First-principles data

Zr$_{2}$CoNiPd$_{2}$Ge$_{3}$ (Amm2) was studied in HSE12s, where its density of states within about 0.4 eV of the Fermi level equals 0.441 states/eV per atom.

Ni$_{2}$AuZn (P4/mmm) was studied in HISS (remark: doubtful: the cell isn't fully relaxed), where its density of states within about 0.4 eV of the Fermi level equals 0.236 states/eV per atom, its spin polarisation near the Fermi level equals -5.66 %, its shear modulus (Hill average) equals 29.00 GPa, its Young's modulus (Hill average) equals 81.09 GPa, its elastic constant C11 equals 164.5 GPa and its elastic constant C12 equals 157.6 GPa.

PbSi7C2 (Cm) was studied in GGA-PBEsol (remark: doubtful: it relaxed to a cell whose proportions differ from the given one's by over 8%), where its density of states within about 0.4 eV of the Fermi level equals 0.103 states/eV per atom.

Within r2SCAN+rVV10, Ag$_{9}$Cu$_{9}$Al$_{16}$In$_{2}$ (Cm) (closely spaced dopants) is found to have a density of states within about 0.4 eV of the Fermi level of 0.283 states/eV per atom.

Within DFT-LDA, HfVMn$_{4}$ (F$\bar{4}$3m) is found to have a density of states within about 0.4 eV of the Fermi level of 1.512 states/eV per atom, a spin polarisation near the Fermi level of 2.09 % and a largest spin moment on one atom of 0.170 μB.

Within r2SCAN meta-GGA, $\mathrm{Al_{Mg}}$ (11-fold site) in BaMg$_{6}$Ag$_{4}$ (P$\bar{6}$m2) (1 of 18 replaced) is found to have a density of states within about 0.4 eV of the Fermi level of 0.499 states/eV per atom.

Within GGA-PBEsol, Mn substituting for Sb in Pt2SbSe3 (P-3) (1 in 6) is found to have a density of states within about 0.4 eV of the Fermi level of 0.393 states/eV per atom, a spin polarisation near the Fermi level of -4.84 %, a net spin moment of the cell of 4.297 μB and a largest spin moment on one atom of 4.206 μB.

Within SG4, $\mathrm{Ni_{Ag}}$ in Hf$_{2}$AgCu (P4mm) (1 of 8 replaced) is found to have a density of states within about 0.4 eV of the Fermi level of 0.539 states/eV per atom.